Calculated properties

Free carriers (electrons) in SrYCuSe3 (Cmcm, no. 63) was studied in r2SCAN with spin–orbit coupling, where its S (900 K, doping 1e+18 cm⁻³) equals -593 uV/K, its S (900 K, doping 1e+19 cm⁻³) equals -396 uV/K, its S (900 K, doping 1e+20 cm⁻³) equals -207 uV/K and its S (900 K, doping 1e+21 cm⁻³) equals -69 uV/K. Within HSE06 with spin–orbit coupling, electrons in SrBi6O4(PO4)4 (P-1) is found to have a S (900 K, doping 1e+18 cm⁻³) of -748 uV/K, a S (900 K, doping 1e+19 cm⁻³) of -550 uV/K, a S (900 K, doping 1e+20 cm⁻³) of -351 uV/K and a S (900 K, doping 1e+21 cm⁻³) of -148 uV/K. Free carriers (electrons) in beta-magnesium chloride (P-3m1, no. 164) was studied in HSE06 with spin–orbit coupling, where its S (900 K, doping 1e+18 cm⁻³) equals -510 uV/K, its S (900 K, doping 1e+19 cm⁻³) equals -314 uV/K and its S (900 K, doping 1e+20 cm⁻³) equals -137 uV/K. Within r2SCAN with spin–orbit coupling, free holes in AgCuAl2Te4 (I-4, no. 82) is found to have a S (900 K, doping 1e+18 cm⁻³) of 652 uV/K, a S (900 K, doping 1e+19 cm⁻³) of 454 uV/K, a S (900 K, doping 1e+20 cm⁻³) of 265 uV/K and a S (900 K, doping 1e+21 cm⁻³) of 115 uV/K.